r2SCAN predicts that the (001) tetragonal Cu$_{2}$BeSiS$_{4}$ surface in No. 121 (terminated by half a plane of Cu, with 2 S beneath, from the bulk band edges) has a conduction band minimum below the vacuum level of 2.60 eV.
HSE06 predicts that the (01-18) tetradymite-type Sb$_{2}$Te$_{2}$Se surface (Te-terminated, with Sb beneath, from the bulk band edges) has a conduction band minimum below the vacuum level of 4.29 eV.
r²SCAN+U predicts that the (10-10) surface of CaCo2F6 in P-31m (ending in CoF2 over CaF2, from the bulk band edges) has a conduction band minimum below the vacuum level of 2.26 eV.
r2SCAN gives the (111) orthorhombic LaY$_{7}$O$_{12}$ surface in No. 24 (terminated by 3 O, with 3 O and 3 O beneath, from the bulk band edges) a conduction band minimum below the vacuum level of 1.50 eV.
HSE06 gives the (10-1) triclinic Hf$_{3}$ZrO$_{8}$ surface in No. 1 (terminated by 2 O, with O and Zr beneath, from the bulk band edges) a conduction band minimum below the vacuum level of 1.17 eV.
r2SCAN gives the (110) orthorhombic Gd$_{3}$AlO$_{6}$ surface in No. 36 (O-terminated, with Gd, O and Al beneath, from the bulk band edges) a conduction band minimum below the vacuum level of 0.84 eV.
r2SCAN predicts that the (010) orthorhombic BaZn(CN$_{2}$)$_{2}$ surface in No. 61 (N-terminated, with Ba beneath, from the bulk band edges) has a conduction band minimum below the vacuum level of 0.68 eV.
HSE06 gives the (100) cubic Bi$_{12}$TiO$_{20}$ surface in No. 197 (terminated by 2 O, with 4 Bi beneath, from the bulk band edges) a conduction band minimum below the vacuum level of 2.56 eV.
HSE06 gives the (11-23) huntite-type yttrium gallium borate surface in No. 155 (O-terminated, with 2 O and B beneath, from the bulk band edges) a conduction band minimum below the vacuum level of 1.58 eV.
HSE06 predicts that the (110) orthorhombic CsCu$_{2}$Br$_{3}$ surface in No. 63 (Br-terminated, with Cs beneath, from the bulk band edges) has a conduction band minimum below the vacuum level of 2.17 eV.
r2SCAN gives the (110) surface of LiCa2C3H in P4/mbm (ending in half a plane of Li2H2 over Ca, from the bulk band edges) a conduction band minimum below the vacuum level of 0.30 eV.
HSE06 predicts that the (01-1) triclinic Gd$_{5}$Y$_{11}$O$_{24}$ surface in No. 1 (O-terminated, with GdO, O and Y$_{2}$O beneath, from the bulk band edges) has a conduction band minimum below the vacuum level of 0.38 eV.
HSE06 predicts that the (10-12) trigonal YAl$_{3}$Cl$_{12}$ surface in No. 151 (Cl-terminated, with Cl and 2 Cl beneath, from the bulk band edges) has a conduction band minimum below the vacuum level of 3.30 eV.
r2SCAN gives the (021) surface of LuBiO4 in C2/c (ending in half a plane of O over half a plane of O and O, from the bulk band edges) a conduction band minimum below the vacuum level of 5.60 eV.
HSE06 gives the (010) marcasite iron ditelluride surface in No. 58 (Te-terminated, with Fe beneath, from the bulk band edges) a conduction band minimum below the vacuum level of 3.69 eV.
HSE06 predicts that the (100) triclinic Bi$_{6}$MgNb$_{3}$O$_{18}$ surface in No. 1 (O-terminated, with O, Bi and MgO$_{2}$ beneath, from the bulk band edges) has a conduction band minimum below the vacuum level of 5.98 eV.
r2SCAN gives the (010) α-lanthanum metaborate surface (terminated by 2 B, with 2 O beneath, from the bulk band edges) a conduction band minimum below the vacuum level of 1.94 eV.
HSE06 gives the (20-1) monoclinic BiCrO$_{4}$F surface in No. 12 (O-terminated, with Bi beneath, from the bulk band edges) a conduction band minimum below the vacuum level of 4.36 eV.
HSE06 predicts that the (20-1) surface of Ba2Pd(AsO4)2 in C2/m (ending in Ba over O, from the bulk band edges) has a conduction band minimum below the vacuum level of 1.94 eV.
r2SCAN gives the (100) half-Heusler YPdSb surface (YSb-terminated, with Pd beneath, from the bulk band edges) a conduction band minimum below the vacuum level of 3.08 eV.
r²SCAN+rVV10 predicts that the (10-11) alpha-NaFeO2-type KBiSe$_{2}$ surface (terminated by half a plane of K, with Se beneath, from the bulk band edges) has a conduction band minimum below the vacuum level of 2.97 eV.
r2SCAN predicts that the (110) monoclinic Cu$_{2}$ZnSiSe$_{3}$S surface in No. 8 (terminated by half a plane of Se, with Zn beneath, from the bulk band edges) has a conduction band minimum below the vacuum level of 4.09 eV.
r2SCAN gives the (11-1) monoclinic TiGe$_{2}$O$_{6}$ surface in No. 15 (O-terminated, with Ge beneath, from the bulk band edges) a conduction band minimum below the vacuum level of 4.74 eV.
HSE06 gives the (100) cubic Cs$_{3}$BiO$_{3}$ surface in No. 198 (O-terminated, with Cs, BiO and Cs$_{2}$O beneath, from the bulk band edges) a conduction band minimum below the vacuum level of 0.68 eV.
r2SCAN gives the (311) orthorhombic gadolinium copper oxide surface in No. 64 (terminated by half a plane of O, with 2 O and Gd$_{2}$O beneath, from the bulk band edges) a conduction band minimum below the vacuum level of 4.92 eV.
HSE06 gives the (101) Ruddlesden–Popper Sr$_{3}$Ti$_{2}$O$_{7}$ surface in No. 139 (terminated by half a plane of O, with TiO, O and Sr beneath, from the bulk band edges) a conduction band minimum below the vacuum level of 2.55 eV.
HSE06 gives the (100) orthorhombic Ba$_{2}$ZnSe$_{3}$ surface in No. 62 (terminated by half a plane of Ba, with Se beneath, from the bulk band edges) a conduction band minimum below the vacuum level of 2.29 eV.
r²SCAN+rVV10 gives the (011) surface of C₆H₄AgN₅ in P1̄, No. 2 (top layer H, then CH, CH, C and CN, from the bulk band edges) a conduction band minimum below the vacuum level of 2.52 eV.
HSE06 predicts that the (001) orthorhombic caesium tetrachloroaluminate surface in No. 62 (Cl-terminated, with Cl and CsCl$_{2}$ beneath, from the bulk band edges) has a conduction band minimum below the vacuum level of 1.72 eV.
HSE06 predicts that the (1-10) triclinic Ag$_{2}$F$_{5}$ surface in No. 2 (F-terminated, with F and Ag$_{2}$F$_{2}$ beneath, from the bulk band edges) has a conduction band minimum below the vacuum level of 7.27 eV.
HSE06 predicts that the (31-2) monoclinic Mg$_{4}$NiO$_{5}$ surface in No. 12 (Mg$_{4}$NiO$_{5}$-terminated, with Mg$_{4}$NiO$_{5}$ beneath, from the bulk band edges) has a conduction band minimum below the vacuum level of 0.29 eV.
r²SCAN+U predicts that the (11-1) monoclinic Cs$_{2}$K$_{4}$Fe$_{2}$O$_{5}$ surface in No. 12 (Cs-terminated, with K beneath, from the bulk band edges) has a conduction band minimum below the vacuum level of -0.49 eV.